harmonic transition-state theory on r2SCAN+rVV10//rev-vdW-DF2 gives the surface reaction CH$_{3}$C(C)CH$_{2}$_ads → CH$_{3}$C(C)CH_ads + H_ads on single-crystal Rh(111) (remark: the same calculation in rev-vdW-DF2 missed its lab check on barriers; the slab's lower magnetic state isn't used) a log10 of the forward rate constant in s⁻¹ (200 °C) of 9.4, a log10 of the forward rate constant in s⁻¹ (300 °C) of 10.1, a log10 of the forward rate constant in s⁻¹ (400 °C) of 10.6 and a log10 of the backward rate constant in s⁻¹ (300 °C, per site at unit coverages) of 7.8.
harmonic transition-state theory on rev-vdW-DF2 predicts that the reaction CH3C(C)CHC(CH2)CH2* → CH3C(C)CC(CH2)CH2* + H* on Ru(10-15) (remark: this method missed its lab check on barriers) has a log10 of the forward rate constant in s⁻¹ (200 °C) of 7.6, a log10 of the forward rate constant in s⁻¹ (300 °C) of 8.7, a log10 of the forward rate constant in s⁻¹ (400 °C) of 9.5 and a log10 of the backward rate constant in s⁻¹ (300 °C, per site at unit coverages) of 7.4.
harmonic transition-state theory on r2SCAN+rVV10//rev-vdW-DF2 predicts that the surface reaction CH$_{3}$N(C)CH$_{2}$_ads → CH$_{3}$N(C)CH_ads + H_ads on single-crystal Ni(111) (remark: the same calculation in rev-vdW-DF2 missed its lab check on barriers) has a log10 of the forward rate constant in s⁻¹ (200 °C) of 7.1, a log10 of the forward rate constant in s⁻¹ (300 °C) of 8.3, a log10 of the forward rate constant in s⁻¹ (400 °C) of 9.1 and a log10 of the backward rate constant in s⁻¹ (300 °C, per site at unit coverages) of 7.8.
harmonic transition-state theory on rev-vdW-DF2 predicts that PH* + * → H* + P* on Al/Ni-terminated NiAl(110), with * a surface site (remark: this method missed its lab check on barriers) has a log10 of the forward rate constant in s⁻¹ (200 °C) of 10.7, a log10 of the forward rate constant in s⁻¹ (300 °C) of 11.3, a log10 of the forward rate constant in s⁻¹ (400 °C) of 11.6 and a log10 of the backward rate constant in s⁻¹ (300 °C, per site at unit coverages) of 9.4.
harmonic transition-state theory on rev-vdW-DF2 predicts that Ti(HI)NI$_{2}$(a) → TiNI$_{2}$(a) + HI(a), TiN(100), N/Ti termination (remark: this method missed its lab check on barriers; a bond is so stretched that an adsorbate may be little more than its pieces) has a log10 of the forward rate constant in s⁻¹ (200 °C) of 10.1, a log10 of the forward rate constant in s⁻¹ (300 °C) of 10.5 and a log10 of the forward rate constant in s⁻¹ (400 °C) of 10.8.
harmonic transition-state theory on rev-vdW-DF2 predicts that AlH(CH$_{3}$)Br(a) → AlHBr(a) + CH$_{3}$(a), Al$_{3}$Sc(111), Al/Sc termination (remark: this method missed its lab check on barriers) has a log10 of the forward rate constant in s⁻¹ (200 °C) of 3.9, a log10 of the forward rate constant in s⁻¹ (300 °C) of 5.3, a log10 of the forward rate constant in s⁻¹ (400 °C) of 6.4, a log10 of the backward rate constant in s⁻¹ (300 °C, per site at unit coverages) of 7.3 and a log10 of the reaction probability per collision from the gas (300 °C) of 0.0.
harmonic transition-state theory on RPBE//rev-vdW-DF2 predicts that the reaction OSiO* → SiO* + O* on Si-terminated CoSi2(111) has a log10 of the forward rate constant in s⁻¹ (200 °C) of -1.3, a log10 of the forward rate constant in s⁻¹ (300 °C) of 1.3, a log10 of the forward rate constant in s⁻¹ (400 °C) of 3.1 and a log10 of the backward rate constant in s⁻¹ (300 °C, per site at unit coverages) of 11.1.
harmonic transition-state theory on r2SCAN+rVV10//rev-vdW-DF2 gives the reaction cyclo[CCHCH(O)CHCHCH]* → cyclo[CCCH(O)CHCHCH]* + H* on Ir(211) (remark: the same calculation in rev-vdW-DF2 missed its lab check on barriers) a log10 of the forward rate constant in s⁻¹ (200 °C) of 11.0, a log10 of the forward rate constant in s⁻¹ (300 °C) of 11.4, a log10 of the forward rate constant in s⁻¹ (400 °C) of 11.7 and a log10 of the backward rate constant in s⁻¹ (300 °C, per site at unit coverages) of 5.0.
harmonic transition-state theory on RPBE//rev-vdW-DF2 predicts that the reaction SiHI* → SiI* + H* on Si-terminated TiSi(210) (axes b < c < a) has a log10 of the forward rate constant in s⁻¹ (200 °C) of 9.4, a log10 of the forward rate constant in s⁻¹ (300 °C) of 10.1, a log10 of the forward rate constant in s⁻¹ (400 °C) of 10.6 and a log10 of the backward rate constant in s⁻¹ (300 °C, per site at unit coverages) of 12.2.
harmonic transition-state theory on RPBE//rev-vdW-DF2 gives the reaction MoCp2* → Mo(Cp)* + (Cp)* on Mo(110) a log10 of the forward rate constant in s⁻¹ (200 °C) of 11.0, a log10 of the forward rate constant in s⁻¹ (300 °C) of 11.4, a log10 of the forward rate constant in s⁻¹ (400 °C) of 11.8 and a log10 of the backward rate constant in s⁻¹ (300 °C, per site at unit coverages) of 12.7.
harmonic transition-state theory on RPBE//rev-vdW-DF2 gives CCHCHC(a) → CHCHC(a) + C(a) on the Si-terminated (111) face of the C54 polymorph of TiSi$_{2}$ (remark: the surface itself rearranges; a much lower path may exist) a log10 of the forward rate constant in s⁻¹ (200 °C) of -0.1, a log10 of the forward rate constant in s⁻¹ (300 °C) of 2.3, a log10 of the forward rate constant in s⁻¹ (400 °C) of 3.9 and a log10 of the backward rate constant in s⁻¹ (300 °C, per site at unit coverages) of 1.9.
harmonic transition-state theory on r2SCAN+rVV10//rev-vdW-DF2 gives the reaction Al(Cp)* → Al* + (Cp)* on Al-terminated γ-TiAl(110) (remark: the same calculation in rev-vdW-DF2 missed its lab check on barriers; the energy of spin polarization is rev-vdW-DF2's; the slab's lower magnetic state isn't used) a log10 of the forward rate constant in s⁻¹ (200 °C) of -0.6, a log10 of the forward rate constant in s⁻¹ (300 °C) of 1.8, a log10 of the forward rate constant in s⁻¹ (400 °C) of 3.4, a log10 of the backward rate constant in s⁻¹ (300 °C, per site at unit coverages) of 10.8 and a log10 of the reaction probability per collision from the gas (300 °C) of 0.0.
harmonic transition-state theory on optB88-vdW//rev-vdW-DF2 predicts that the surface reaction CH$_{2}$C_ads → CHC_ads + H_ads on single-crystal Pt(111) (remark: the same calculation in rev-vdW-DF2 missed its lab check on barriers) has a log10 of the forward rate constant in s⁻¹ (200 °C) of -1.2, a log10 of the forward rate constant in s⁻¹ (300 °C) of 1.4, a log10 of the forward rate constant in s⁻¹ (400 °C) of 3.2 and a log10 of the backward rate constant in s⁻¹ (300 °C, per site at unit coverages) of 8.0.
harmonic transition-state theory on RPBE//rev-vdW-DF2 predicts that the dissociation of Ta(NH$_{2}$)I$_{3}$* into Ta(NH)I$_{3}$* and H* on N-terminated ε-TaN(10$\bar{1}$1) (remark: the barrier may be far too high, as the path may not begin at the reactant's lowest pose; no saddle was found on the path; a reactant or product has no intact minimum; further bonds break past the saddle) has a log10 of the forward rate constant in s⁻¹ (200 °C) of 7.3, a log10 of the forward rate constant in s⁻¹ (300 °C) of 8.4 and a log10 of the forward rate constant in s⁻¹ (400 °C) of 9.2.
harmonic transition-state theory on optB88-vdW//rev-vdW-DF2 predicts that the reaction Mo(N(CH3)2)4* → Mo(N(CH3)2)3* + N(CH3)2* on Si-terminated tetragonal MoSi2(112) precovered with 15.7 Si per nm² (1.65 nm² cell) (remark: the same calculation in rev-vdW-DF2 missed its lab check on clean surfaces' barriers; the surface itself rearranges; the layer rearranges into a lower form than its reference; an adsorbed state may be short-lived; the barrier may be too high, as the path starts above the reactants' lowest state; the search may have missed a lower arrangement of the layer; the layer is metastable) has a log10 of the forward rate constant in s⁻¹ (200 °C) of 2.2, a log10 of the forward rate constant in s⁻¹ (300 °C) of 4.1 and a log10 of the forward rate constant in s⁻¹ (400 °C) of 5.5.
harmonic transition-state theory on optB88-vdW//rev-vdW-DF2 gives CH$_{2}$N(ads) → CH$_{2}$(ads) + N(ads) on IrAl(110) with mixed Al/Ir termination (remark: the same calculation in rev-vdW-DF2 missed its lab check on barriers) a log10 of the forward rate constant in s⁻¹ (200 °C) of -7.2, a log10 of the forward rate constant in s⁻¹ (300 °C) of -3.6, a log10 of the forward rate constant in s⁻¹ (400 °C) of -1.1 and a log10 of the backward rate constant in s⁻¹ (300 °C, per site at unit coverages) of 2.4.
harmonic transition-state theory on RPBE//rev-vdW-DF2 predicts that the dissociation of adsorbed CH$_{3}$C(CH)CH$_{3}$ into adsorbed CH$_{3}$C(C)CH$_{3}$ and H on Mo/N-terminated β-Mo$_{2}$N(001) has a log10 of the forward rate constant in s⁻¹ (200 °C) of 11.8, a log10 of the forward rate constant in s⁻¹ (300 °C) of 12.1, a log10 of the forward rate constant in s⁻¹ (400 °C) of 12.3 and a log10 of the backward rate constant in s⁻¹ (300 °C, per site at unit coverages) of 5.9.
harmonic transition-state theory on r2SCAN+rVV10//rev-vdW-DF2 predicts that AlFI(ads) → AlI(ads) + F(ads) on CoAl(110) with mixed Al/Co termination (remark: the same calculation in rev-vdW-DF2 missed its lab check on barriers; a bond is so stretched that an adsorbate may be little more than its pieces; the slab's lower magnetic state isn't used) has a log10 of the forward rate constant in s⁻¹ (200 °C) of -4.2, a log10 of the forward rate constant in s⁻¹ (300 °C) of -1.3 and a log10 of the forward rate constant in s⁻¹ (400 °C) of 0.8.
harmonic transition-state theory on r2SCAN+rVV10//rev-vdW-DF2 gives the elementary step Al(CH$_{3}$)ClF* + * → Al(CH$_{3}$)Cl* + F* on Al$_{3}$Ti(110) with Al termination (remark: the same calculation in rev-vdW-DF2 missed its lab check on barriers) a log10 of the forward rate constant in s⁻¹ (200 °C) of 6.0, a log10 of the forward rate constant in s⁻¹ (300 °C) of 7.2, a log10 of the forward rate constant in s⁻¹ (400 °C) of 8.0, a log10 of the backward rate constant in s⁻¹ (300 °C, per site at unit coverages) of 10.9 and a log10 of the reaction probability per collision from the gas (300 °C) of 0.0.
harmonic transition-state theory on r2SCAN+rVV10//rev-vdW-DF2 gives the reaction HCl* → Cl* + H* on Co/Si-terminated CoSi(100) precovered with 8.5 Cl per nm² (1.17 nm² cell) (remark: the same calculation in rev-vdW-DF2 missed its lab check on clean surfaces' barriers; the surface itself rearranges; the slab's lower magnetic state isn't used) a log10 of the forward rate constant in s⁻¹ (200 °C) of 3.8, a log10 of the forward rate constant in s⁻¹ (300 °C) of 5.1, a log10 of the forward rate constant in s⁻¹ (400 °C) of 6.0 and a log10 of the reaction probability per collision from the gas (300 °C, if the layer doesn't block it) of -7.1.